At the transition-state theory on rev-vdW-DF2//r2SCAN+rVV10 level, the reaction SiMe3(NMe2) → SiC4H12N* + CH3* (SiMe3(NMe2) = (dimethylamino)trimethylsilane) on bare amorphous Al₂O₃ surface (1.11 nm² periodic slab, gas held at 10 Pa) (remark: this method missed its lab check on sticking probabilities; one patch of a glass that a learned potential made; with estimated vibrations) shows a log10(net TOF / s⁻¹) at 150 °C, without competing reactions of 0.4, a log10(net TOF / s⁻¹) at 250 °C, without competing reactions of 2.6, a log10(net TOF / s⁻¹) at 350 °C, without competing reactions of 2.4 and a log10(net TOF / s⁻¹) at 450 °C, without competing reactions of 1.3.
According to ωB97M-V//r2SCAN+rVV10, the reaction O-[C3H9Si]* + HfCp2Cl2 → O-Hf(C5H5)2Cl* + [C3H9Si]Cl (HfCp2Cl2 = dichlorobis(cyclopentadienyl)hafnium) at a full inhibitor layer of (dimethylamino)trimethylsilane (bound by SiMe3(NMe2) + H* → SiC3H9* + C2H7N; 2.8 per nm²) on amorphous SiO₂ with 4.1 OH per 100 Å² of surface (1.45 nm² surface unit cell) (remark: not checked against measurements; a higher saddle may lie on the way; one patch of a glass that a learned potential made; the slab has a lower form) has a transition-state energy relative to the separated reactants of 1.78 eV and an energy barrier with respect to the adsorbed state of 2.54 eV.